Computed values

Compound, Space group, System, Functional, Remark, Surface formation energy [J m⁻²], measured
tetragonal HZO (HfZrO₄), I4₁/a, "(110) face, 3.6 Å film", DFT (PBE), doubtful: it includes the strain energy of another functional's geometry, 0.88, -
B2 LuAu, Pm3̄m, "(110) face, 5.0 Å film", DFT (PBE), -, 1.01, -
InAlSb2, R3m, "(11-20) surface, 4.5 Å film", PBE+D3, doubtful: it includes the strain energy of another functional's geometry, 0.48, -
monoclinic C3 Ge1 Si3 Sn1, Cm, "(010) face, 6.9 Å film", DFT (PBE), doubtful: it includes the strain energy of another functional's geometry, 1.56, -
trigonal Al1 Co1 W1, P3₁12, "(0001) face, 4.3 Å film", PET-MAD-S 1.6 (machine-learned potential), -, 1.95, -
rhombohedral Al2 C1 S1, R3m, "(112̄0) face, 6.9 Å film", DFT-LDA, doubtful: it includes the strain energy of another functional's geometry, 1.45, -
trigonal As1 Ga3 N1 P1, P3m1, "(112̄0) face, 5.6 Å film", SevenNet-l3i5 (machine-learned potential), -, 0.43, -
trigonal Li2 N2 Sn1, P3̄m1, "(101̄1) face, 10.1 Å film", PET-OMAD-S (machine-learned potential), -, 0.80, -
trigonal Au1 Cu1 Sn2, P312, "(112̄0) face, 3.7 Å film", DFT-LDA, doubtful: it includes the strain energy of another functional's geometry, 0.77, -
cubic In1 Na1, Pm3̄m, "(110) face, 8.0 Å film", DFT (PBE), -, 0.36, -
orthorhombic hafnia (HfO₂), Pca2₁, "(100) face, 13.2 Å film", PW91, doubtful: it includes the strain energy of another functional's geometry, 1.23, -
orthorhombic Co1 Ge1 Pt1 Si1, Pmn2₁, "(100) face, 8.7 Å film", r²SCAN+rVV10, doubtful: it includes the strain energy of another functional's geometry, 2.17, -
MnP-type WP, Pnma, "(001) surface, 9.3 Å film", DFT (PBE), doubtful: it includes the strain energy of another functional's geometry, 2.17, -
hexagonal Cu3 Sn1, P6₃/mmc, "(0001) face, 10.8 Å film", DFT (PBE), -, 0.92, -
alpha-diniobium carbide, Pnma, "(100) face, 5.4 Å film", PET-MAD-S 1.6 (machine-learned potential), -, 3.14, -
tetragonal lanthanum dicarbide, I4/mmm, "(110) face, 5.5 Å film", DFT (PBE), -, 0.63, -
trigonal Al2 Ga1 P3, P3m1, "(112̄0) face, 9.7 Å film", PET-OMat-S (machine-learned potential), -, 0.85, -
monoclinic Mo1 Si4 W1, C2/m, "(100) face, 11.7 Å film", PET-MAD-S 1.6 (machine-learned potential), -, 2.14, -
hcp nickel, P6₃/mmc, "(101̄0) face, 10.6 Å film", EAM (force field), -, 1.75, Ni (Fm-3m): mean surface energy = 2.3 J/m²
WC-type CrC, P-6m2, "(11-20) surface, 5.3 Å film", PW91, doubtful: it includes the strain energy of another functional's geometry, 3.47, -
BaFeCoAs2, I-4m2, "(100) surface, 5.9 Å film", optB86b-vdW, doubtful: it includes the strain energy of another functional's geometry, 1.43, -
cubic lutetium nitride (LuN), Fm3̄m, "(001) face, 14.1 Å film", TPSS, doubtful: it includes the strain energy of another functional's geometry, 1.23, -
trigonal Mo1 O6 Sn1 Sr1, P312, "(112̄0) face, 8.0 Å film", PET-OMat-S (machine-learned potential), -, 0.76, -
rhombohedral Ag1 Co1 Sb2 Y2, R3m, "(112̄0) face, 9.1 Å film", PET-MAD-S 1.6 (machine-learned potential), -, 1.11, -
alpha-quartz SiO2, P3221, "(0001) surface, 9.2 Å film", vdW-DF, -, 2.37, "SiO2 (quartz, P3121): mean surface energy = 0.78 J/m² (powder)"
monoclinic Co1 Ge2 Pd1, P2₁, "(001) face, 9.7 Å film", DFT-LDA, doubtful: it includes the strain energy of another functional's geometry, 1.09, -
rhombohedral Cd1 S2 Zn1, R3m, "(112̄0) face, 8.0 Å film", PBE+D3(BJ), -, 0.59, -
tetragonal tin disulfide (SnS₂), I4̄2d, "(110) face, 7.8 Å film", WC, -, 0.60, -
B20 rhodium germanide, -, "(001) face, 9.7 Å film", DFT (r2SCAN), doubtful: it includes the strain energy of another functional's geometry, 1.20, -
hexagonal Ag1 Co1, P6̄m2, "(112̄0) face, 6.7 Å film", WC, doubtful: it includes the strain energy of another functional's geometry, 1.43, -
orthorhombic Pt1 Si2 Zr1, Pmn2₁, "(100) face, 8.1 Å film", DFT-LDA, doubtful: it includes the strain energy of another functional's geometry, 1.47, -
rhombohedral Al1 Ga1 N1 P1, R3m, "(112̄0) face, 10.3 Å film", DFT (PBEsol), -, 0.36, -